DFT results

At the r²SCAN level, CaNi2PtAl2 (space group Cmmm) shows an average distance between Pt and its 8 nearest neighbours of 2.623 Å.
At the r²SCAN level, Ti8Zn3Pt (space group C2/m) shows an average distance between Pt and its 8 nearest neighbours of 2.747 Å and an average distance between Zn and its 8 nearest neighbours of 2.741 Å.
At the r²SCAN level, Pt3Sn4 (space group C2/m) shows an average distance between Pt and its 8 nearest neighbours of 2.810 Å.